DFT results

We ran HSE06 on ScIr₂Ga in Fm-3m (+2% (110) biaxial strain, out-of-plane dimension fixed) and found that its minimum optical phonon frequency ω_min at the Γ point (imaginary modes negative) is 146.9 cm^-1.
When Y3C2 in R-3m is calculated with HSE06+D3(BJ), the minimum optical phonon frequency ω_min at the Γ point (imaginary modes negative) is 87.34 cm^-1.
When PbZnSeTe in Cc is calculated with LDA, the minimum optical phonon frequency ω_min at the Γ point (imaginary modes negative) is 31.21 cm^-1.
We ran r²SCAN on TaVMn in Imma and found that its minimum optical phonon frequency ω_min at the Γ point (imaginary modes negative) is 146.1 cm^-1.
We ran PET-OMAD-S (machine-learned potential) on VRu2Zn in P4/mmm (at 8 GPa) and found that its minimum optical phonon frequency ω_min at the Γ point (imaginary modes negative) is 151.9 cm^-1.
When Ba2Sn3O8 in C2/m (-0.75% biaxial strain in the (001) plane) is calculated with PBEsol, the minimum optical phonon frequency ω_min at the Γ point (imaginary modes negative) is 91.68 cm^-1.
When Zr₂S in P6₃/mmc (+0.75% uniaxial strain parallel to [0001]) is calculated with HSE06, the minimum optical phonon frequency ω_min at the Γ point (imaginary modes negative) is 87.95 cm^-1.
We ran GAM on LiRh₂Sn in Fm-3m and found that its minimum optical phonon frequency ω_min at the Γ point (imaginary modes negative) is 186.9 cm^-1.
We ran r²SCAN on wolframite-type GaTaO₄ in P2/c (+1% uniaxial deformation along [100], cell otherwise fixed) and found that its minimum optical phonon frequency ω_min at the Γ point (imaginary modes negative) is 114.4 cm^-1, its direction-averaged optical dielectric constant is 4.633 and its isotropically averaged refractive index n(λ → ∞) is 2.152.
We ran PBEsol on NiPtAg₂O₄ in P2/m (-3% uniaxial strain parallel to [010]) and found that its minimum optical phonon frequency ω_min at the Γ point (imaginary modes negative) is 10.97 cm^-1.
We ran PBEsol on Sr₂PdCuN in P4/mmm and found that its minimum optical phonon frequency ω_min at the Γ point (imaginary modes negative) is 46.86 cm^-1.
We ran PET-OMat-S (machine-learned potential) on Heusler Co₂MnGa (+4.5% uniaxial deformation along [111], cell otherwise fixed) and found that its minimum optical phonon frequency ω_min at the Γ point (imaginary modes negative) is 188.0 cm^-1.